Simulation summary

According to DFT-LDA, ScGaAl [No. 51] (remark: doubtful: it includes the strain energy of another functional's geometry) has a formation enthalpy of -0.6 eV per atom. According to r2SCAN meta-GGA, α-zirconium monosilicide [No. 62] has a formation enthalpy of -1.0 eV per atom. Experimentally, it has a formation enthalpy of -37 kcal/mol (FeB type, 298 K). According to RPA@r2SCAN, SrIrCoB<sub>2</sub> [No. 119] has a formation enthalpy of -0.4 eV per atom. At the DFT (PBEsol) level, Cu<sub>2</sub>MgSnS<sub>2</sub>Se<sub>2</sub> [No. 5] shows a formation enthalpy of -0.6 eV per atom. According to PET-OMat-S (machine-learned potential), InAl<sub>2</sub>P<sub>2</sub>Bi [No. 119] has a formation enthalpy of -0.2 eV per atom. According to r2SCAN+SOC, Ti<sub>3</sub>GaAl<sub>2</sub> [No. 65] has a formation enthalpy of -0.5 eV per atom. According to HSE06 hybrid DFT, ordered CuIn<sub>0.5</sub>Al<sub>0.5</sub>SSe [No. 1] has a formation enthalpy of -0.8 eV per atom. At the DFT (PBEsol) level, Gd<sub>3</sub>ScS [No. 221] shows a formation enthalpy of -0.7 eV per atom. At the optB88-vdW level, BaAu2SiSe4 [I222] (remark: doubtful: it includes the strain energy of another functional's geometry) shows a formation enthalpy of -0.7 eV per atom. At the SCAN+rVV10 level, ZrIn2Zn [I4/mmm] shows a formation enthalpy of -0.3 eV per atom. According to DFT (PBEsol), LaRhH6 [R-3m] has a formation enthalpy of -0.5 eV per atom. At the PET-OMat-S (machine-learned potential) level, NaKHgTe [No. 216] shows a formation enthalpy of -0.7 eV per atom. According to DFT (PBEsol), CaZnO2 [P3121] has a formation enthalpy of -2.2 eV per atom. At the LAK level, Nb<sub>2</sub>W<sub>2</sub>O<sub>11</sub> [No. 166] (remark: doubtful: it includes the strain energy of another functional's geometry) shows a formation enthalpy of -2.7 eV per atom. At the MACE-MPA-0 (machine-learned potential) level, NbMo4Pt2Cu [P-4m2] shows a formation enthalpy of -0.1 eV per atom. At the PBEsol+D3(BJ) level, CaSnN2O8 [C2/m] (remark: doubtful: it includes the strain energy of another functional's geometry) shows a formation enthalpy of -1.0 eV per atom. At the DFT-LDA level, Li<sub>2</sub>ScO<sub>2</sub>F [No. 164] shows a formation enthalpy of -3.2 eV per atom. According to r2SCAN+SOC, ScPtF6 [P-1] has a formation enthalpy of -2.7 eV per atom. According to r2SCAN meta-GGA, KCaCO3F [P-6m2] has a formation enthalpy of -2.6 eV per atom. At the DFT (PBEsol) level, AgNi<sub>5</sub> [No. 47] shows a formation enthalpy of 0.1 eV per atom. According to PET-OMat-S (machine-learned potential), MgNa<sub>2</sub>SnSSe<sub>3</sub> [No. 8] has a formation enthalpy of -0.9 eV per atom. At the optB88-vdW level, LiC<sub>2</sub>S<sub>2</sub> [No. 12] shows a formation enthalpy of -0.2 eV per atom. According to r2SCAN meta-GGA, MnPtBr6 [R-3] (remark: not the ground state) has a formation enthalpy of -0.7 eV per atom. According to r2SCAN+SOC, Mg<sub>3</sub>Sc<sub>2</sub>Ru [No. 123] has a formation enthalpy of -0.3 eV per atom.